Calculations on the recoil ejection of AlCl2 from the surface of reconstructed a-Al2O3 surface with OH, where Cl has displaced OH at 5.4 per square nanometre (surface-normal impulse toward the vacuum on all of AlCl2, linked to the slab by 2 Al–O bonds, its Al located 1.77 Å below the uppermost atom, 1.11 nm² cell at 0 K) with r2SCAN molecular dynamics (remark: not checked against measurements; may be off, as the trajectory didn't conserve energy well; a learned potential made the glass; the threshold for a recoil of one of its atoms alone could be quite different) yield a recoil energy at the ejection threshold of 23.1 eV and a recoil threshold energy normalised by the frozen-atom removal energy of 2.87. With r2SCAN molecular dynamics, we obtain for the recoil ejection of Br from the surface of reconstructed a-InGaZnO4 surface with OH, where Br has displaced OH at 0.9 per square nanometre (outermost Br atom with 1 Br-In bond to the surface, recoil along the outward surface normal, 1.16 nm² cell, 0 K) (remark: not checked against measurements; it probably comes clear as an ion, and the cost of making it neutral is counted; a learned potential made the glass) a recoil energy at the ejection threshold of 4.33 eV and a recoil threshold energy normalised by the frozen-atom removal energy of 1.12. Calculations on the recoil ejection of Ti from the surface of initially bare TiN(100), then modified (added O: 11.2 per nm²) (kick along the outward normal to the Ti atom, which has 1 Ti-N and 4 Ti-O bonds to the surface and lies 0.42 Å below the highest atom, 0.71 nm² cell at 0 K) with r2SCAN molecular dynamics (remark: not checked against measurements; the free atom's calculated spin isn't the real one's) yield a recoil energy at the ejection threshold of 22.5 eV and a recoil threshold energy normalised by the frozen-atom removal energy of 1.22. Calculations on the recoil ejection of Br from the surface of reconstructed m-HfO2(001) (initially bare) with 0.9 per nm² of O→2 Br substitutions (Br sitting 0.69 Å below the top atom, 3-fold coordinated to substrate Hf, kicked straight out along the normal, lateral cell area 1.06 nm², 0 K) with r2SCAN molecular dynamics (remark: not checked against measurements) yield a recoil energy at the ejection threshold of 6.06 eV and a recoil threshold energy normalised by the frozen-atom removal energy of 1.10.